Calculated properties

| compound | case | method | remark | Cu 2p3/2 core-level binding energy relative to E_F (calibrated against one experimental peak) [eV] | copper 2p3/2 core-electron binding energy shift (ΔCEBE) from the same level in the substrate [eV] | initial-state contribution to the Cu 2p3/2 core-level shift relative to the substrate peak [eV] | final-state term of ΔE_B(Cu 2p3/2) relative to the substrate peak [eV] |
|---|---|---|---|---|---|---|---|
| clean Cu(111) | surface Cu atom (bonded to 9 Cu, and to Hf of the adsorbate; 0.1 Å below the adsorbate-free surface's top heavy atom) beside the adsorbed product of the step HfCl4 → HfCl3* + Cl*, coverage 1.14 × 10¹⁴ cm⁻² | r2SCAN ΔSCF on r2SCAN+rVV10 geometries | its lab check passed, but had no case like this; the product may have lower forms | 933.26 | 0.46 | 0.77 | -0.31 |